First-principles data

crystal; symmetry; case; functional; remark; net magnetic moment μ [Bohr magnetons per atom]
RhCo5Ni2 intermetallic; Pmmn, #59; (100)-oriented surface, 4.0 Å film; HSE06; doubtful: the cells may be in different spin or electronic states, so their differences needn't come from the stated change; 1.62
ordered PuSb0.75P0.25; Pm-3m, #221; -; r2SCAN; -; 2.50
barium cobaltite; Cmcm, #63; -; vdW-DF-C09; -; 0.36
NpO; Fm-3m; -; LDA+U; -; 1.82
chromium ruthenium silicide (CrRu5Si4); P4/mmm, #123; -; HISS; not the ground state; 0.27
(110) B2 uranium arsenide surface; -; 14.6 Å film; HSEsol; -; 1.46
Co3Cu4 intermetallic; Imm2, #44; (110)-oriented surface, 10.1 Å film; BLYP; -; 0.68
iron tetraboride; P63/mmc, #194; -; r2SCAN; -; 0.23
thallium manganese tin telluride (Tl2MnSnTe4); I-42m, #121; -; HISS; not the ground state; 0.62
Co2Pd2Ni3 intermetallic; Imm2, #44; -; LDA; -; 0.88
Rb4IrO4; C2/m; (010) surface, 6.5 Å film; LDA; -; 0.33
barium silver vanadium selenide (BaAg2VSe4); I222, #23; -; mBEEF; -; 0.14
titanium aluminum carbide (Ti6Al2C); -; thin film exposing the (111) face, about 14 Å thick (on the ordered crystal's own axes), with Cd for the outermost Al; r2SCAN; -; 0.34
ordered Ta2W0.5Mo0.5; -; thin film exposing the (110) face, about 9 Å thick, with Cr for the outermost W; r2SCAN; -; 0.11
YMn2Ga4; I4/mmm; (101) surface, 8.0 Å film; r2SCAN+rVV10; -; 1.06
CrClBr2; C2/m, #12; two-dimensional structure, 1 layer; HSE06; -; 0.75
CoNiCu3Al5; P4mm; -; r2SCAN; -; 0.07
TiHg intermetallic; -; thin film exposing the (101) face, about 14 Å thick, with Cd for the outermost Hg; r2SCAN; -; 0.61
scandium manganese palladium germanide (Sc3Mn2PdGe3); Amm2, #38; (010)-oriented surface, 11.3 Å film; PBEsol; not the ground state; 0.67
iron antimonide (Fe2Sb3); R-3c, #167; (10-11)-oriented surface, 5.2 Å film; r2SCAN; -; 0.88
Fe5CoNi4 intermetallic; P4/mmm, #123; -; r2SCAN+rVV10; -; 1.86
TiMnAl2 intermetallic; P4/mmm, #123; (110)-oriented surface, 7.8 Å film; r2SCAN; -; 1.10
manganese hafnium antimonide (MnHfSb2); P-3m1, #164; -; PBEsol; -; 0.82
FeNiTi2O6; R3; -; AM05+U; -; 0.60